r²SCAN+D3(BJ)-ATM predicts that Rb2Ga2Br5Cl in P1 (remark: doubtful: it includes the strain energy of another functional's geometry) has a RbGaCl3–RbGaBr3 mixing energy (C2/m endmembers as reference) of 0.330 meV/atom.